We ran PBEsol on r2SCAN+rVV10 geometries on the short-circuited Ru/wz-ZnO/Ru heterostructure with all layers (0001)-oriented (8 cation planes thick, hcp Ru strained to fit the film, abrupt single-domain model) (remark: not checked against measurements; carriers spilled into the film in r2SCAN+rVV10, so barriers and fields reflect a pinned band edge, not the interface) and found that its out-of-plane electric field in the film (negative if it opposes the polarization) is 4.9 MV/cm.
We ran LAK with a full core hole on r2SCAN geometries on an O atom (neighbours Zn at 1.90 Å (which has 4 O), In at 2.15 Å (5 O), In at 2.17 Å (6 O), In at 2.35 Å (6 O)) in amorphous mixed oxide of indium, gallium and zinc in the atomic proportions 3:1:2 (defect-free, melt-quenched sample 3, broadened by 1 eV, energy scale aligned to the experimental peak of ZnO) (remark: such values missed their lab check; a learned potential made the glass) and found that its onset of the O K-edge absorption (where the cross-section reaches 0.25 Mb) is 532.01 eV, its centroid of the O K-edge absorption (over 528 to 548 eV) is 538.14 eV, its peak energy of the O K-edge absorption (1st of 2 peaks) is 533.6 eV and its peak energy of the O K-edge absorption (2nd of 2 peaks) is 537.6 eV.
When a Zn atom (bonded to 4 O; 3.86 Å from the defect) at interstitial H (charge +1; as a hydroxyl; nearest metals Zn at 2.4 Å, Zn at 2.5 Å, In at 2.7 Å, Ga at 3.5 Å and In at 3.6 Å) in low-density amorphous InGaZnO₄ (5.24 g/cm³) is calculated with LAK on r2SCAN geometries (remark: such values missed their lab check; a learned potential made the glass), the quadrupole coupling C_Q of ⁶⁷Zn is 32.6 MHz.
We ran PBEsol on HSE06 geometries on interstitial H (charge -1; 0.8 Å into the amorphous SiO2 from the interface; nearest its centre are H at 0.0 Å, Si at 1.5 Å and O at 2.2 Å) in a stack of monoclinic-phase (001) HfO₂ on top of a-SiO₂ (remark: atoms' shifts narrowly missed their lab check; one small model of the interface) and found that its initial-state Si 2p binding-energy shift caused by the defect (one atom 1.5 Å from the defect's centre) is -0.76 eV, its initial-state O 1s binding-energy shift caused by the defect (one atom 2.2 Å from the defect's centre) is -0.82 eV, its initial-state O 1s binding-energy shift caused by the defect (one atom 2.3 Å from the defect's centre, the lower in value of 2 sorts there) is -0.74 eV, its initial-state O 1s binding-energy shift caused by the defect (one atom 2.3 Å from the defect's centre, the higher in value of 2 sorts there) is -0.46 eV, its initial-state O 1s binding-energy shift caused by the defect (one atom 2.4 Å from the defect's centre) is -1.18 eV and its initial-state Hf 4f binding-energy shift caused by the defect (one atom 2.4 Å from the defect's centre) is -0.33 eV.
When the pre-reactive complex for gas-phase ligand exchange between MoCl₄ and SiH₃N(CH₃)₂ to give Mo(N(CH₃)₂)Cl₃ and SiH₃Cl (triplet state) is calculated with PW6B95-D3(BJ)//ωB97X-D3(BJ) (remark: not checked against measurements), the enthalpy at 298 K relative to the separated reactants is -83.0 kJ/mol.
When an O atom (neighbours Ga at 1.93 Å (which has 4 O), Zn at 1.98 Å (4 O), Zn at 1.99 Å (5 O), In at 2.17 Å (6 O); 2.52 Å from the defect) at an O vacancy (charge 0; the missing O was bonded to 1 In, 1 Ga and 2 Zn; nearest metals Zn at 1.5 Å, Ga at 1.7 Å, In at 1.9 Å, Zn at 2.6 Å and Zn at 3.6 Å) in amorphous mixed oxide of indium, gallium and zinc in the atomic proportions 2:1:2 is calculated with r²SCAN (remark: not checked against measurements; a learned potential made the glass; with the core hole its sign may differ), the initial-state O 1s binding-energy shift (relative to its element's mean in the defect-free film) is 0.17 eV and the initial-state O 1s binding-energy shift (relative to the same atom without the defect) is 0.15 eV.
We ran transition-state theory on ωB97M-V//r2SCAN+rVV10 on the reaction Cl* + SiH3Cl → H* + SiH2Cl2 on Si(100)-(2×1):Cl with one Cl per dimer atom (1.18 nm² supercell, gas pressure 10 Pa) (remark: r2SCAN+rVV10 missed its lab check on sticking probabilities) and found that its Arrhenius activation energy of the reaction from the adsorbed state (250 °C) is 1.52 eV, its log10 of the rate constant of the reaction from the adsorbed state in s⁻¹ (250 °C) is -3.5, its log10 of the reverse rate constant in s⁻¹ (250 °C) is -4.6 and its log10 of the reaction probability per collision (250 °C) is -17.1.
We ran optB88-vdW on rev-vdW-DF2 geometries on an ordered monolayer of the carboxylic acid C13H26O2 (R-COOH → RCOO* + ½ H2, R = dodecyl) on unmodified gold (111) (5.49 × 10¹⁴ molecules/cm², 2 per cell) (remark: not checked against measurements; without the herringbone reconstruction) and found that its reaction energy per molecule (from the uncoated surface and the gas, negative if favourable) is -1.24 eV.